Compound; Space group; System; Functional; Remark; Result
SiO2; P1; Fe substituting for Si (site 4 of 4), 1 in 8; PBEsol+SOC; -; "net spin moment of the cell 3.998 μB; largest spin moment on one atom 3.035 μB; largest orbital moment on one atom, in size 0.005 μB"
Cl6Cu2Sn; -; Pd substitutional on Cu in a sheet, 1/8 substitution; DFT-r2SCAN; doubtful: the moment doesn't fit the electron count, so bands are partly filled on this k-mesh; "net spin moment of the cell 1.145 μB; largest spin moment on one atom 0.818 μB"
As4Ca3P2Sr3; P-62m; neutral missing Sr atom, 36-atom supercell; DD-PBE0; -; "net spin moment of the cell 2 μB; largest spin moment on one atom 0.105 μB"
Na2PdCl6 (sodium hexachloropalladate(IV)); -; neutral missing Na atom in a sheet, 36-atom supercell; DFT-PBEsol; -; "net spin moment of the cell 1 μB; largest spin moment on one atom 0.104 μB"
ordered Sn0.1875Ge0.6875Si0.125; P3m1; neutral missing Ge atom (site 6 of 11), 48-atom supercell; DFT-PBEsol; doubtful; "net spin moment of the cell 0.131 μB; largest spin moment on one atom 0.013 μB"
Be3Se4Zn; P-43m; Cu substitutional on Zn, 1/8 substitution; DFT-HSE06; -; "net spin moment of the cell 1 μB; largest spin moment on one atom 0.372 μB"
Cl6Fr2Si; Fm-3m; neutral missing Cl atom, 36-atom supercell; DFT-r2SCAN; -; "net spin moment of the cell 1 μB; largest spin moment on one atom 0.293 μB"
ZnGeO3 (zinc metagermanate); Pnma; P substitutional on Zn, x_P = 25%; mBJ; -; "net spin moment of the cell 1 μB; largest spin moment on one atom 0.371 μB"